Simulation summary

[r²SCAN+rVV10] clean Ru(0001) surface, C atom (in C2H6N; bonded to 3 H and N; C-N 1.44 Å) of the adsorbed product of the step Ta(NMe2)5 → Ta(NMe2)4* + NMe2*, areal coverage of 0.99 per square nanometer (remark: the product may have lower forms): shortest bond length C-H = 1.09 Å, longest bond length C-H = 1.10 Å, height above the adsorbate-free surface's top heavy atom = 2.7 Å
[r²SCAN] low-density amorphous InGaZnO₄ (4.75 g/cm³), In atom (bonded to 5 O at 2.00 to 2.43 Å), quenched structure 6, no defects (remark: such values missed their lab check, which had only other elements; a learned potential made the glass): quadrupole coupling C_Q of ¹¹⁵In = -343 MHz, field-gradient asymmetry η = 0.60
[HSE] monoclinic hafnium(IV) oxide, Mg_Hf–V_O complex, charge -1, spin 1/2, on the O site with 3 Hf at a mean 2.08 Å, about C1 symmetry, nucleus: Hf with 6 O at 2.03 to 2.23 Å, with the most spin (remark: hardly checked against measurements for such a metal; the orbital term is left out, and may be large; the isotropic part lacks core polarization): isotropic ¹⁷⁷Hf hyperfine coupling a = 225 MHz, axial ¹⁷⁷Hf hyperfine coupling b (A∥ = a + 2b) = 14.9 MHz
[r²SCAN on HSE06 geometries] diamond cubic Si [Fd-3m], interstitial Re, charge 0, spin 1/2, about D2 symmetry, nucleus: Si with 4 Si at 2.35 to 2.36 Å, 4.5 Å from the atom with the most spin, mean of 4 alike, the lower in isotropic coupling's size of 2 such (remark: sensitive to the k-mesh; the isotropic part lacks core polarization): isotropic ²⁹Si hyperfine coupling a = -9.30 MHz, axial ²⁹Si hyperfine coupling b (A∥ = a + 2b) = -0.49 MHz
[r²SCAN on r²SCAN+rVV10 geometries] Si₃N₄ (amorphous), reaction Si-N + NH3 → Si-NH2 + H-N of one molecule with one Si-N bond, minimum over the sampled bonds of this type (remark: the same calculation in r2SCAN+rVV10 missed its lab check on reaction energies; a learned potential made the glass; the attacked bond doesn't fully break): reaction energy (from the free gas and the empty glass, negative if favourable) = 0.05 eV
[r²SCAN on r²SCAN+rVV10 geometries] unsupported (111) nanosheet comprising 5 cationic layers of orthorhombic Pca21-ZrO₂, c as the polar axis, biaxial strain of -3%, no adsorbates, positive and negative faces defined by the unrelaxed slab's polarization (remark: not checked against measurements): energy of the equally strained crystal that it was cut from relative to the bulk monoclinic (P21/c) phase without strain = 140.7 meV per cation
[r²SCAN] amorphous In-Ga-Zn oxide (In:Ga:Zn = 1:3:6), Zn atom (neighbours O at 1.94, 1.96 and 2.10 Å; nearest metal In at 2.94 Å; 4.8 Å from the defect) with the most spin in its sphere at an O vacancy holding one H (charge 0; as H on metal; the missing O was bonded to 1 In and 2 Zn; nearest metals Zn at 1.8 Å, In at 2.2 Å, Zn at 2.5 Å, Zn at 2.8 Å and Zn at 3.0 Å) (remark: not checked against measurements; a learned potential made the glass; it may ionize in a larger cell; the isotropic part lacks core polarization; this form is never the stable one in HSE06): isotropic ⁶⁷Zn hyperfine coupling = 324 MHz, principal ⁶⁷Zn hyperfine value (smallest in size) = 314 MHz, principal ⁶⁷Zn hyperfine value (middle in size) = 316 MHz, principal ⁶⁷Zn hyperfine value (largest in size) = 341 MHz
[ωB97M-V/SMD//B3LYP-D4] Si-N bond-breaking reaction in wet etching of silicon nitride by aqueous HF plus H₃O⁺ (cluster model Si(NHSiH₃)F₂-NHSiH₃), extra explicit H2O: 3, etchant: 1 mol/L, preassociated, mechanism: associative (remark: this method missed its lab check): electronic energy of the reactant complex relative to the separated reactants = -29.0 kJ/mol, electronic energy of the first intermediate relative to the separated reactants (adduct) = -51.1 kJ/mol, electronic energy of the second transition state relative to the separated reactants (H transfer) = -43.9 kJ/mol, electronic energy of the second intermediate relative to the separated reactants (adduct) = -87.9 kJ/mol, electronic energy of the third transition state relative to the separated reactants (H transfer) = -58.7 kJ/mol, electronic energy of the third intermediate relative to the separated reactants (adduct) = -83.8 kJ/mol
[transition-state theory on ωB97M-V//r²SCAN+rVV10 (no better than guessing on published processes)] a-MoO₃ (4.1 OH/nm², model of Mo native oxide) vs. a-SiO₂ (4.1 OH/nm²), initial uptake of HfCl4 after the inhibitor acetic acid (100 Pa; a layer with a one-molecule gap in each cell wherever it stays), at 10 Pa precursor (remark: r2SCAN+rVV10 missed its lab check on sticking probabilities; first steps on ideal surfaces, not a film's selectivity; one patch of a glass that a learned potential made; the slab has a lower form; this approach missed its lab check on selectivity; uptake on SiO2 may be too low; uptake on oxidised Mo is rough): log10 of the uptake rate on oxidised Mo over that on SiO2 (150 °C) = 0.0, log10 of the uptake rate on oxidised Mo over that on SiO2 (250 °C) = 0.1
[rev-vdW-DF2//r²SCAN+rVV10] clean strained Si(001)-(2×1), ε_∥ = −1.5%, reaction Ge (second layer) + Si (top layer) → Ge (top layer) + Si (second layer) (direct exchange between the top two layers; the two bonded atoms swap places directly, with no adatom or vacancy to help), in-plane supercell area 2.29 nm² (remark: not checked against measurements; a bare dimer is flat rather than buckled in some state; its electronic state is in doubt): activation barrier = 1.24 eV, reverse barrier = 1.46 eV
[rev-vdW-DF2] amorphous SiO₂ with a surface OH density of 4.1 nm⁻², band of the antisymmetric Si-O stretch of O bonded to two Si (one mode per cell) at the reacting site after the step O-H* + Si(nPr)(OMe)3 → O-Si(nPr)(OMe)2* + MeOH, 1.5 nm² per periodic cell (remark: one small patch, and a learned potential made the glass; the product may have lower forms): mean length of the stretching bonds = 1.624 Å
[r²SCAN] elemental rhodium [Fm-3m], uniaxial tension along [111] superimposed on a constant hydrostatic tensile stress of 2 GPa, other stress components relaxed, stress and strain relative to the hydrostatic state (remark: run without spin, though a magnetic state lies lower at the highest stress): strain enthalpy (at 1% tensile strain) = 2.0 meV/atom, strain enthalpy (at 2.5% tensile strain) = 11.8 meV/atom, strain enthalpy (at 5% tensile strain) = 44.1 meV/atom, strain enthalpy (at 7.5% tensile strain) = 92.3 meV/atom
[transition-state theory on r²SCAN+rVV10] bare TiN(100) slab, MoO2Cl2 adsorbed on a full inhibitor layer of trichloro(propyl)silane (bound by Si(nPr)Cl3 → SiC3H7Cl2* + Cl*; 1.7 per nm²), A = 1.78 nm², P = 10 Pa (remark: not checked against measurements; with estimated vibrations): log10 of the equilibrium fractional coverage by the intact molecule, ignoring reactions (400 °C) = 0.0
[r²SCAN+rVV10] HfF₄(100) carrying one additional HfF₄ formula unit, reaction Hf* + NH3(g) → Hf(NH3)* at the added Hf atom (originally bonded to 6 F), 1.52 nm² slab cell (remark: not checked against measurements): reaction energy of the ligand's uptake = -1.75 eV
[binary-encounter-Bethe (BEB) theory on Hartree-Fock orbitals with an ωB97M-V threshold] gaseous Pt(C2H4)(CO)3, name: tricarbonyl(ethylene)platinum (remark: not checked against measurements; Hartree-Fock's electronic state may differ from DFT's): peak total electron-impact ionization cross section = 18.2 Å², electron energy at the peak of the ionization cross section = 86 eV
[HSE06 on r²SCAN geometries] amorphous Ga-Zn-O with Ga:Zn = 1:1, O atom (bonded to 2 Ga and 2 Zn; 3.54 Å from the defect) at interstitial H (charge +1; as a hydroxyl; nearest metals Ga at 2.4 Å, Ga at 2.5 Å, Ga at 2.5 Å, Zn at 2.6 Å and Zn at 2.7 Å) (remark: such values missed their lab check; a learned potential made the glass): quadrupole coupling C_Q of ¹⁷O = -3.32 MHz
[HSE06 on r²SCAN geometries] a-In–Ga–Zn–O with cation ratio In:Ga:Zn = 2:2:1, In atom (bonded to 6 O; 3.49 Å from the defect) at interstitial H (charge -1; as H on metal; nearest metals Ga at 1.6 Å, In at 1.9 Å, Ga at 2.7 Å, Zn at 3.1 Å and Ga at 3.2 Å) (remark: such values missed their lab check, which had only other elements; a learned potential made the glass; usually not the lowest form at this charge): quadrupole coupling C_Q of ¹¹⁵In = -200 MHz
[HSE] wurtzite AlN with Mg on 25% of the cation sites and Hf on 25% of the cation sites, with the dopants confined to every second basal plane, stress-free, Al24Mg12Hf12N48 cell, single domain (remark: not checked against measurements): elastic constant C11 = 275 GPa, elastic constant C12 = 120 GPa, elastic constant C13 = 118 GPa, elastic constant C33 = 191 GPa, elastic constant C44 = 80 GPa
[r²SCAN] H at the Σ5(001) twist GB in fcc Cu, interstitial solute, N/A = 3.13 nm⁻²: shortest H-Cu distance = 1.70 Å, Bader charge of the H solute = -0.26 e, expansion normal to the boundary, relative to the clean one = 0.05 Å
[transition-state theory on r²SCAN+rVV10 with PBEsol's prefactor] a single Ir adatom on Ti(0001) under 3% of biaxial tension (remark: not checked against measurements; the program warned about an electronic state; the prefactor is assumed, and may be tenfold off): rate per path of exchange with a surface atom (25 °C) = 0.00015 s⁻¹, rate per path of exchange with a surface atom (100 °C) = 0.27 s⁻¹, rate per path of exchange with a surface atom (250 °C) = 1400 s⁻¹, rate per path of exchange with a surface atom (400 °C) = 160000 s⁻¹
[harmonic transition-state theory on r²SCAN+rVV10//rev-vdW-DF2] reaction Mo(OH)F₄* + H* → MoF₄* + H₂O* on the Mo(110) surface (remark: the same calculation in rev-vdW-DF2 missed its lab check on barriers; a lower path, on which other bonds change too, may exist; a lower minimum than the products' lies just after the saddle): log10 of the backward rate constant in s⁻¹ (300 °C, per site at unit coverages) = 4.6
[r²SCAN+rVV10] H-covered 4H-SiC(0001) with one adatom bound to each topmost Si, etch step F2(g) → F (on the site's neighbour H) + F (on the site's own Si), with the surface's Si-H parted, which frees HF (the first reaction of F2 near the Si-C back bond of (*C)3SiH), A_cell = 0.98 nm² (remark: on the hexagonally stacked one of this polytype's two terraces): highest occupied level of the slab (before the step, relative to vacuum) = -6.13 eV, lowest unoccupied level of the slab (before the step, relative to vacuum) = -3.29 eV, change in the cell's outward dipole (with the products adsorbed, from the surface before the step) = -0.38 e Å
[scalar-relativistic MP2] single gas-phase pair of neutral B and V atoms, lowest potential curve found, separated-atom asymptote set to zero (remark: not checked against measurements; less sure, as one determinant describes the pair poorly): interaction energy (0.9 Å apart) = 30.32 eV
[ωB97M-V/SMD//B3LYP-D4] Si–O bond cleavage in the silicon oxynitride cluster model Si(NHSiH₃)(OSiH₃)(OH)-OSiH₃ by HF in aqueous solution, associative attack at 1 molar etchant, with 3 more water molecules included explicitly (remark: this method missed its lab check): Gibbs energy of the reactant complex relative to the separated reactants (25 °C) = 31.6 kJ/mol, Gibbs energy of the first transition state relative to the separated reactants (Si-F forms, 25 °C) = 55.3 kJ/mol, Gibbs energy of the first intermediate relative to the separated reactants (adduct, 25 °C) = 48.8 kJ/mol, Gibbs energy of the second intermediate relative to the separated reactants (adduct, 25 °C) = 41.4 kJ/mol, Gibbs energy of the third intermediate relative to the separated reactants (adduct, 25 °C) = 41.7 kJ/mol, Gibbs energy of the product complex relative to the separated reactants (25 °C) = 17.2 kJ/mol
[harmonic transition-state theory on RPBE//rev-vdW-DF2] I atom transfer from adsorbed SiHI to the Si-terminated (112) surface of tetragonal MoSi₂, leaving SiH* (remark: the surface itself rearranges): log10 of the forward rate constant in s⁻¹ (200 °C) = 11.2, log10 of the forward rate constant in s⁻¹ (300 °C) = 11.5, log10 of the forward rate constant in s⁻¹ (400 °C) = 11.7, log10 of the backward rate constant in s⁻¹ (300 °C, per site at unit coverages) = 8.0
[PBE0-D3(BJ)] gas-phase reaction Zr(NMe2)3(OEt) → ZrH(NMe2)3 + MeCHO (remark: not checked against measurements): reaction enthalpy at 298 K = 233.8 kJ/mol, reaction entropy at 298 K and 1 bar = 150 J/(mol K)
[rev-vdW-DF2] H-terminated Ge(100)-(2×1) (one H per dimer atom), band of the bend of GeH bonded to three Ge (2 modes per cell) at the reacting site before the step Ge-H* + HfCl4 → Ge-Cl* + HfHCl3, 1.3 nm² per periodic cell: harmonic wavenumber (intensity-weighted mean) = 516 cm-1
[RPBE//PBE0-D3(BJ)] gas-phase reaction Al(CH3CH(CH2)CH3)2Br → AlBr + CH3CH(CH3)CH2CH2CH(CH3)CH3 (remark: not checked against measurements): reaction enthalpy at 298 K = 68.1 kJ/mol
[ωB97X-D3(BJ)] vapor-phase Si₂H₆ addition to MoO₂Cl₂ producing MoO(SiH₃O)(SiH₃)Cl₂: Hirshfeld charge on the Mo in the first reactant = 0.89 e, Si-Si distance (reacting bond in the second reactant) = 2.33 Å, Si-Si Mayer bond order (reacting bond in the second reactant) = 0.95, Hirshfeld charge on the Si at the reaction site in the second reactant = 0.2 e
[LAK on r²SCAN geometries] amorphous In-Zn oxide (In:Zn = 2:1), O atom (neighbours Zn at 1.98 Å (which has 4 O), Zn at 2.03 Å (5 O), In at 2.21 Å (6 O), In at 2.30 Å (5 O); 2.4 Å from the defect) at interstitial H (charge 0; as H on metal; nearest metals Zn at 1.7 Å, In at 2.3 Å, Zn at 2.4 Å, Zn at 2.6 Å and In at 3.2 Å) (remark: a learned potential made the glass; the structure isn't a minimum in HSE06; this form is never the stable one in HSE06): net s spin on the atom (in its PAW sphere) = 0.003 electrons, net p spin on the atom (in its PAW sphere) = 0.082 electrons
[optB88-vdW//rev-vdW-DF2] F adlayer on γ-TiAl (110), Al termination, slab cell with a surface area of 1.37 nm² (remark: not checked against measurements; the surface itself rearranges; lies above a mixture of thinner and denser layers in rev-vdW-DF2): mean formation energy per adsorbate (6.6 per nm², against F2(g)) = -4.49 eV, mean formation energy per adsorbate (8.8 per nm², against F2(g)) = -4.47 eV, mean formation energy per adsorbate (13.1 per nm², against F2(g)) = -4.52 eV, mean formation energy per adsorbate (15.3 per nm², against F2(g)) = -4.52 eV, mean formation energy per adsorbate (17.5 per nm², against F2(g)) = -4.53 eV
[rev-vdW-DF2//PBE0-D3(BJ)] gas-phase reaction Ru(dmpd)2 → Ru(CH3C(CH2)CHC(CH2)CH2) + Hdmpd, Hdmpd: 2,4-dimethyl-1,3-pentadiene, dmpd: 2,4-dimethylpentadienyl (remark: the same calculation in ωB97M-V missed its lab check on main-group barriers; the saddle lies below the separated products): activation enthalpy at 298 K (one step) = 232.1 kJ/mol